Computed values

formula, system, method, remark, result
monoclinic HfO₂, "N-S pair (N_{O}–S_{O}), charge state +1, at the O site coordinated by 3 Hf at 2.04–2.14 Å", r2SCAN meta-GGA, such values missed their lab check, "initial-state O 1s binding-energy shift from the perfect crystal (one atom 3.5 Å from the defect's centre) 0.42 eV; initial-state O 1s binding-energy shift from the perfect crystal (one atom 3.7 Å from the defect's centre) 0.52 eV; initial-state O 1s binding-energy shift from the perfect crystal (one atom 3.9 Å from the defect's centre, the lower in value of 2 sorts there) 0.28 eV; initial-state O 1s binding-energy shift from the perfect crystal (one atom 3.9 Å from the defect's centre, the higher in value of 2 sorts there) 0.39 eV; initial-state O 1s binding-energy shift from the perfect crystal (one atom 4.0 Å from the defect's centre) 0.13 eV; initial-state O 1s binding-energy shift from the perfect crystal (one atom 4.7 Å from the defect's centre) 0.39 eV"
alpha-quartz SiO₂, "C-K pair (C_{Si}–Kᵢ), q = +1", r2SCAN meta-GGA, such values missed their lab check, initial-state O 1s binding-energy shift from the perfect crystal (one atom 3.1 Å from the defect's centre) 1.03 eV; initial-state O 1s binding-energy shift from the perfect crystal (one atom 3.2 Å from the defect's centre) 0.88 eV; initial-state Si 2p binding-energy shift from the perfect crystal (one atom 3.5 Å from the defect's centre) 0.95 eV; initial-state Si 2p binding-energy shift from the perfect crystal (one atom 3.6 Å from the defect's centre) 0.89 eV; initial-state O 1s binding-energy shift from the perfect crystal (mean over 2 atoms 3.8 Å from the defect's centre) 1.17 eV; initial-state Si 2p binding-energy shift from the perfect crystal (one atom 4.5 Å from the defect's centre) 1.09 eV